At the LDA (VWN) level, ordered SrTe0.25Se0.75 (space group Pm-3m, No. 221) (remark: doubtful: it includes the strain energy of another functional's geometry) shows a mixing enthalpy with respect to Fm-3m SrSe and Fm-3m SrTe of 33.62 meV/atom.